DFT results

compound  space group  theory  calculated VBM–CBM gap [eV]
AlGaIn₂Te₄  C2  DD-RSH-CAM+SOC  1.0